According to r2SCAN, Ti3VC2Sb2 in P3m1 has an average volume per atom of 14.5 A^3/atom.

At the PBEsol level, a N_O center (site 1 of 4) in HfW2RuO8 in Cmm2 (1 in 16) shows a density of states N(E) averaged over approximately EF ± 0.4 eV of 0.284 states/eV per atom.

According to r2SCAN+rVV10, a neutral v_Te center (6-fold site) in a sheet of Bi2Sb2S3Te3 (20-atom cell) has an IP of 4.76 eV.

At the HSE06 level, a neutral v_Ag center in Mg2AgGeTe4 in I-42m (32-atom cell, from the pure elements) (remark: doubtful: it includes the strain energy of another functional's geometry) shows a defect formation enthalpy ΔHf of -0.07 eV.

At the r2SCAN+D3(BJ) level, a S_As center in In4P3As in I212121 (1 in 4) shows a substitution energy E_sub of 0.12 eV.

According to r2SCAN, a neutral Hg vacancy (site 1 of 2) in Cd3Hg3Zn2Se8 in Cmm2 (32-atom cell) has an average outward displacement of the defect's nearest neighbors of -0.217 Å and a maximum host-atom displacement Δr_max of 0.234 Å.

In the lab, Sn (I41/amd) shows a mean surface energy of 0.685 J/m² (at the melting point). At the BEEF-vdW level, a (110)-oriented surface of elemental tin (Sn) in Pa-3 (8.5 Å film) (remark: doubtful: it includes the strain energy of another functional's geometry) shows a surface energy σ of 0.34 J/m^2.

According to LDA, the (110) surface of Sc2PtPd in Fm-3m (13.8 Å film) has a density of states N(E) averaged over approximately EF ± 0.2 eV of 0.706 states/eV per atom.

According to HSE06, a (100)-oriented surface of Na2AgAsS4 in I-4 (10.5 Å film) has an average nearest-neighbour interatomic distance of 2.380 Å, a separation of the film's two opposite outermost atomic planes of 9.590 Å and a shortest interatomic contact of 2.128 Å.

According to r2SCAN, a neutral P vacancy in BaSrPBr in R3m (28-atom cell) has an average outward displacement of the defect's nearest neighbors of 0.077 Å and a maximum host-atom displacement Δr_max of 0.095 Å.

At the r2SCAN+D3(BJ) level, the (100) surface of Au3InGaSb in P21/m (7.7 Å film) (remark: doubtful) shows a density of states N(E) averaged over approximately EF ± 0.2 eV of 0.334 states/eV per atom.

According to rVV10, CrGaSe3 in Cmc21 has a bulk elastic modulus of 41 GPa.

In experiments on Bi2O3 (P21/c), the formation enthalpy is -138 kcal/mol (298 K). At the LDA level, Bi2O3 in Pbcn (remark: doubtful: it includes the strain energy of another functional's geometry) shows an E_form of -1.19 eV atom⁻¹.

At the HSE06 level, Ti3SiO in Cmcm shows a density of states N(E) averaged over approximately EF ± 0.4 eV of 0.295 states/eV per atom.

According to r2SCAN, a S_F center in LiBiF4 in I41/a (1 in 16) has a net spin magnetisation per cell of 1 μ_B and a highest spin moment of any atom of 0.694 μ_B.

According to r2SCAN+rVV10, a (10-11)-oriented surface of Ta5Nb2Co6 in R-3m (4.2 Å film) has a calculated energy gap of 0.00 eV.

According to r2SCAN, a neutral v_Pt center (4-fold site) in LaPt6Ge3Si in P-6m2 (33-atom cell) has a density of states N(E) averaged over approximately EF ± 0.4 eV of 0.369 states/eV per atom.

According to optB86b-vdW, NbFePd14 in P4/mmm has a density of states N(E) averaged over approximately EF ± 0.4 eV of 1.084 states/eV per atom, a near-EF spin polarization of -10.63 % and a highest spin moment of any atom of 3.229 μ_B.

At the HSE06 level, IrGaGe2 in Cmcm shows a density of states N(E) averaged over approximately EF ± 0.2 eV of 0.162 states/eV per atom.

According to PBEsol+DMFT, Ag2MnGeTe4 in I-42m has a largest paramagnetic-state d-shell local moment at long times of 4.162 μ_B and a max. instantaneous d moment of 4.227 μ_B.

At the HSE06 level, a Pb_Ru center in L12 NbRu3 (1 in 24) (remark: doubtful) shows a substitution energy E_sub of 0.41 eV.

At the PET-OMat-S (machine-learned potential) level, Au substituting for Be (site 1 of 2) in MgBe2Te3 in Cc (1 in 12) shows a substitution energy E_sub of 0.80 eV.

At the r2SCAN level, a (010)-oriented surface of Mg4La2PtPd in Amm2 (6.4 Å film) shows a density of states N(E) averaged over approximately EF ± 0.2 eV of 0.655 states/eV per atom.

At the r2SCAN level, a Ga_Co center in CoPtF6 in R-3 (1 in 4) shows a substitution energy E_sub of -1.20 eV.

According to HSE06, a Ta_W center (next to 6 Ti and 8 W) in Ti2W5 in R-3m (20% Ta) has a density of states N(E) averaged over approximately EF ± 0.4 eV of 0.763 states/eV per atom.

According to LDA, a (11-20)-oriented surface of AgCrTe2 in R-3m (7.9 Å film) (remark: doubtful: it includes the strain energy of another functional's geometry) has a surface energy σ of 0.48 J/m^2.

According to rVV10, bismuth selenide iodide (BiSeI) in P21/m has a conduction-band effective mass of 0.20 m₀.

According to r2SCAN, a (110)-oriented surface of TlPS3 in Immm (5.1 Å film) has an electron affinity χ of 3.69 eV.

At the r2SCAN level, a Li_Ag center in AgCu5Zn4 in P4/mmm (1 in 4) (remark: doubtful: the k-mesh, or the interpolation on it, may be too coarse) shows a cell parameter a of 2.733 Å, a lattice parameter c of 17.08 Å and a mean dopant–neighbour distance over the 14 closest atoms of 2.830 Å.

According to r2SCAN, the (10-10) surface of Ni6Zn2Ge in P-62m (11.7 Å film) has a surface energy σ of 1.93 J/m^2.

According to vdW-DF2, a Ti_Fe center in CuAl2-type iron distannide (12.5% Ti) (remark: not the ground state) has a density of states N(E) averaged over approximately EF ± 0.4 eV of 0.610 states/eV per atom, a near-EF spin polarization of -22.72 %, a net spin magnetisation per cell of 10.8 μ_B and a highest spin moment of any atom of 1.933 μ_B.

At the r2SCAN+D3(BJ) level, a (001)-oriented surface of Ti2AlO5 in Cmcm (14.5 Å film) shows a density of states N(E) averaged over approximately EF ± 0.2 eV of 0.522 states/eV per atom.